Calculated properties

tetragonal V$_5$Ge$_3$ in I4/mcm
functional: PBEsol
net moment: 0.00 μB/atom

L12 Al$_3$Ti in Pm$\bar{3}$m
functional: PBEsol
net moment: 0.00 μB/atom